Computed values

Formula, Space group, System, Theory, Remark, Result
orthorhombic Y3GeC(100) surface, "Cmcm, no. 63", d_slab = 3.7 Å, GGA-PBEsol, -, mean density of states in a window of roughly ±0.4 eV centred on E_F 0.861 states/eV per atom
monoclinic NiV2Se6, "C2/m, no. 12", "hafnium substitutional on vanadium, 1 in every 6 substituted", r²SCAN+D3(BJ), -, mean density of states in a window of roughly ±0.4 eV centred on E_F 0.314 states/eV per atom
monoclinic Pt2AgAuGa4, "Pm, no. 6", -, WC, -, mean density of states in a window of roughly ±0.4 eV centred on E_F 0.274 states/eV per atom
HfZr4C4N, I4/mmm, "(110) surface, 4.6 Å film", HSE, -, calculated electronic band gap 0.00 eV
monoclinic Mg6ZnAl, "C2/m, no. 12", "gallium substitutional on zinc, 1 in every 4 substituted", HSE, doubtful: it includes the strain energy of another functional's geometry, ΔE_sub -0.18 eV
orthorhombic GeSiC2(100) surface, "Ama2, no. 40", d_slab = 5.3 Å, rMS-RPBEl, doubtful: it includes the strain energy of another functional's geometry, specific surface energy 0.36 J/m²
orthorhombic PuNiC2, "Amm2, no. 38", -, vdW-DF-cx+SOC, -, mean density of states in a window of roughly ±0.2 eV centred on E_F 1.562 states/eV per atom; largest atomic spin magnetic moment 4.421 Bohr magnetons; largest orbital moment magnitude on any atom 2.382 Bohr magnetons
galena (PbS), Fm-3m, "Se substituting for Pb, 1 in 16", GGA-PBEsol, doubtful, ΔE_sub 2.67 eV
tetragonal PdCuSn, "I4/mmm, no. 139", "neutral tin antisite on the copper site, 30 atoms/cell", HSE, -, mean density of states in a window of roughly ±0.4 eV centred on E_F 0.260 states/eV per atom
Mg3S2Se, Immm, "As substituting for S, 1 in 18", r²SCAN+D3(BJ)-ATM, -, cell spin magnetic moment 1 Bohr magnetons; largest atomic spin magnetic moment 0.384 Bohr magnetons
monoclinic Pb4SnSe2Te3, "C2/m, no. 12", -, HSE, doubtful: it includes the strain energy of another functional's geometry, enthalpy of formation -0.47 eV atom⁻¹
tetragonal Mg2Pd(101) surface, "I4/mcm, no. 140", d_slab = 10.5 Å, GGA-PBEsol, -, vacuum work function 3.86 eV
trigonal B3P2Sb, "P3m1, no. 156", "sulfur substitutional on phosphorus (site 4 of 4), 1 in every 16 substituted", vdW-DF2, doubtful: it includes the strain energy of another functional's geometry, ΔE_sub 1.75 eV
Sr2TiRuO6, Fm-3m, "Bi substituting for Ru, 1 in 4", GGA-PBEsol, -, mean density of states in a window of roughly ±0.4 eV centred on E_F 0.238 states/eV per atom; spin polarisation near the Fermi level -53.14 %; cell spin magnetic moment 6.914 Bohr magnetons; largest atomic spin magnetic moment 1.245 Bohr magnetons
tetragonal W4Ag, "I4/m, no. 87", "copper substitutional on silver, 1 in every 5 substituted", HSE, -, ΔE_sub -0.79 eV
cubic Zn4P6N12Se, "I-43m, no. 217", "neutral missing nitrogen atom, 46 atoms/cell", LMBJ, -, cell spin magnetic moment 1 Bohr magnetons; largest atomic spin magnetic moment 0.240 Bohr magnetons
ZrCrNi4, F-43m, -, vdW-DF-cx, not the ground state, mean density of states in a window of roughly ±0.4 eV centred on E_F 1.036 states/eV per atom; spin polarisation near the Fermi level 12.10 %; largest atomic spin magnetic moment 3.164 Bohr magnetons
tetragonal AlZrTaO6(100) surface, "P42nm, no. 102", d_slab = 4.7 Å, r²SCAN+D3(BJ)-ATM, -, calculated minimum direct band gap 4.246 eV
AgHg2AlSe4, I-42m, "Ga substituting for Hg, 1 in 8", SevenNet-0+D3(BJ) (machine-learned potential), -, ΔE_sub -0.87 eV
orthorhombic barium zincate (BaZnO2), "Pnma, no. 62", "(100)-oriented surface, d_slab = 6.0 Å", HISS+SOC, -, calculated electronic band gap 3.16 eV
tetragonal IrAl3, "P42/mnm, no. 136", "platinum substitutional on iridium, 1 in every 8 substituted", r²SCAN+rVV10, -, ΔE_sub 0.46 eV
Mg4CuIn, C2/c, "(100) surface, 7.6 Å film", r²SCAN, -, specific surface energy 0.92 J/m²
rhombohedral MgSc4AgZn2(11-20) surface, "R-3m, no. 166", d_slab = 7.2 Å, r²SCAN, -, mean density of states in a window of roughly ±0.2 eV centred on E_F 1.089 states/eV per atom
tetragonal Pt8Cu, "I4/mmm, no. 139", -, GGA-PBEsol, -, mean density of states in a window of roughly ±0.4 eV centred on E_F 1.308 states/eV per atom; G_VRH 86.32 GPa; VRH Young's modulus 234.5 GPa; elastic tensor component C11 404.1 GPa; elastic tensor component C12 190.2 GPa; elastic tensor component C13 235.3 GPa